Simulation summary

[PBEsol on HSE06 bands+SOC] chalcopyrite zinc silicon arsenide: mean mobility of electrons over crystal directions at 300 K = 412.1 cm²/(V s), in-plane (basal) electron mobility at 300 K = 490.3 cm²/(V s), c-axis electron mobility at 300 K = 255.8 cm²/(V s); vs lab value: electron mobility = 40 cm²/(V s) (1e+09 carriers per cm³, 298 K, n-type, non-stoichiometric), electron mobility = 40 cm²/(V s) (300 K, undoped)